Simulation summary

elementary step N2O(ad) → N2(ad) + O(ad) on acac-modified Mo(110) (ligand density 2.3 nm⁻²), 1.75 nm² cell, acac: acetylacetonate; harmonic transition-state theory on optB88-vdW//rev-vdW-DF2 (remark: the same calculation in rev-vdW-DF2 missed its lab check on clean surfaces' barriers; the layer has a lower arrangement that the search missed; the layer rearranges into a higher form than its reference, and a lower one may exist); decadic logarithm of the reactive sticking coefficient at 300 °C in the absence of blocking by the layer 0.0
reaction CoCp(CO)2* → Co(cyclo[CCHCHCHCH])(CO)2* + H* on Co/Si-terminated CoSi(100) precovered with 1.9 (Cp) per nm², 1.56 nm² cell; harmonic transition-state theory on RPBE//rev-vdW-DF2 (remark: may be too fast, as any rise to the separated fragments isn't counted); decadic logarithm of the reactive sticking coefficient at 300 °C in the absence of blocking by the layer -9.1
RhCl(PF3)2* → RhCl(PF3)* + PF3* on Rh(111) precovered with 15.9 Zn atoms/nm², 1.57 nm² cell; harmonic transition-state theory on rev-vdW-DF2 (remark: this method missed its lab check on clean surfaces' barriers; no saddle was found on the path; may be too fast, as any rise to the separated fragments isn't counted); log10 γ at 300 °C, γ = reaction probability per gas-surface collision 0.0
reaction CH3OH* → CH3O* + H* on Ru(0001) precovered with 1.3 COD per nm², 1.59 nm² cell, cod: 1,5-cyclooctadiene; harmonic transition-state theory on r2SCAN+rVV10//rev-vdW-DF2 (remark: the same calculation in rev-vdW-DF2 missed its lab check on clean surfaces' barriers; any barrier to entering the layer is left out); decadic logarithm of the reactive sticking coefficient at 300 °C in the absence of blocking by the layer -1.1
surface reaction CF3CHO_ads → CF3CO_ads + H_ads on Ir(111) with 3.9 × 10¹⁴ cm⁻² of preadsorbed N, 1.03 nm² cell; harmonic transition-state theory on rev-vdW-DF2 (remark: this method missed its lab check on clean surfaces' barriers; any barrier to entering the layer is left out); decadic logarithm of the reactive sticking coefficient at 300 °C in the absence of blocking by the layer -0.2
the reaction WBr5* → WBr4* + Br* on Si-terminated tetragonal WSi2(112) precovered with 6.4 Cl per nm², 1.24 nm² cell; harmonic transition-state theory on optB88-vdW//rev-vdW-DF2 (remark: the same calculation in rev-vdW-DF2 missed its lab check on clean surfaces' barriers; the layer has a lower arrangement that the search missed; the surface itself rearranges; the layer rearranges into a higher form than its reference, and a lower one may exist; may include a further rebuilding of the surface; any barrier to entering the layer is left out; may be too fast, as any rise to the separated fragments isn't counted); decadic logarithm of the reactive sticking coefficient at 300 °C in the absence of blocking by the layer -0.2
the reaction SiHCl3* → SiCl3* + H* on Si-terminated C54-TiSi2(111) precovered with 1.7 C6H6 per nm², 1.82 nm² cell; harmonic transition-state theory on rev-vdW-DF2 (remark: this method missed its lab check on clean surfaces' barriers; any barrier to entering the layer is left out; no saddle, as the path falls straight to the products; may be too fast, as any rise to the separated fragments isn't counted); decadic logarithm of the reactive sticking coefficient at 300 °C in the absence of blocking by the layer -0.1
loss of one Cl from surface-bound AlCpCl2, with AlCpCl and Cl both left adsorbed, on Al/Ru-terminated RuAl(110); harmonic transition-state theory on optB88-vdW//rev-vdW-DF2 (remark: the same calculation in rev-vdW-DF2 missed its lab check on barriers); log10 γ at 300 °C, γ = reaction probability per gas-surface collision 0.0